Computed values

Hf6GaSb2 in P-62m; DFT-PBEsol; density: 12.40 g/cm^3; formation energy ΔEcp relative to the most competing phases: -12 meV/atom; DOS at EF: 0.29 per eV per atom
Sn₃Te₂Se in P-3m1; DFT-PBEsol; density: 6.51 g/cm^3; formation energy ΔEcp relative to the most competing phases: 6 meV/atom; DOS at EF: 0.01 per eV per atom
CuCrO4 in Cmcm; r2SCAN+U+rVV10; density: 4.31 g/cm^3; formation energy ΔEcp relative to the most competing phases: -23 meV/atom
Ba17SrCr12S36 in C2; hybrid DFT (HSE06); density: 4.47 g/cm^3; formation energy ΔEcp relative to the most competing phases: 44 meV/atom
AgInSeS in I2₁2₁2₁; DFT (r2SCAN); density: 5.29 g/cm^3; formation energy ΔEcp relative to the most competing phases: 3 meV/atom; cohesive energy (E_coh): 3.24 eV per atom
Ag2InF6 in P42/mnm; hybrid DFT (HSE06); density: 5.31 g/cm^3; formation energy ΔEcp relative to the most competing phases: 48 meV/atom
Ca2MgIn8 in P4/mmm; DFT (r2SCAN); density: 5.91 g/cm^3; formation energy ΔEcp relative to the most competing phases: 51 meV/atom; cohesive energy (E_coh): 2.58 eV per atom; DOS at EF: 0.43 per eV per atom
Au₉Sn in C2/m; DFT (r2SCAN); density: 17.36 g/cm^3; formation energy ΔEcp relative to the most competing phases: 32 meV/atom; cohesive energy (E_coh): 3.40 eV per atom; DOS at EF: 0.29 per eV per atom
HgAu₂GeTe₂Se₂ in C2; r2SCAN+rVV10; density: 8.17 g/cm^3; formation energy ΔEcp relative to the most competing phases: 103 meV/atom; cohesive energy (E_coh): 2.93 eV per atom
ordered Ag₄Zr₀.₈₇₅Ti₀.₁₂₅Se₄ in I-42m; HSEsol; density: 6.12 g/cm^3; formation energy ΔEcp relative to the most competing phases: 20 meV/atom
CaCu₂O₃ in Pmmn; r2SCAN+rVV10; density: 5.01 g/cm^3; formation energy ΔEcp relative to the most competing phases: 50 meV/atom; cohesive energy (E_coh): 4.78 eV per atom
SrNi₃Ge₂ in P6₃/mmc; DFT (r2SCAN); density: 6.83 g/cm^3; formation energy ΔEcp relative to the most competing phases: 5 meV/atom; cohesive energy (E_coh): 4.36 eV per atom; DOS at EF: 0.43 per eV per atom
Mn₃Fe₃Ge₂ in P-6m2; DFT (r2SCAN); density: 7.62 g/cm^3; formation energy ΔEcp relative to the most competing phases: 96 meV/atom; cohesive energy (E_coh): 3.96 eV per atom; DOS at EF: 0.57 per eV per atom
SrSnO₃ in Cmcm; DFT (r2SCAN); density: 6.37 g/cm^3; formation energy ΔEcp relative to the most competing phases: -34 meV/atom; cohesive energy (E_coh): 5.19 eV per atom [experimental value: SrSnO3 (perovskite, Pnma): density = 6.434 g/cm³ (from unit-cell volume)]
Sr₄Cu₂O₇ in P2₁/c; DFT (r2SCAN); density: 5.45 g/cm^3; formation energy ΔEcp relative to the most competing phases: -33 meV/atom; cohesive energy (E_coh): 4.88 eV per atom
TbNi3As2 in C2/m; DFT (r2SCAN); density: 9.12 g/cm^3; formation energy ΔEcp relative to the most competing phases: 4 meV/atom; DOS at EF: 0.49 per eV per atom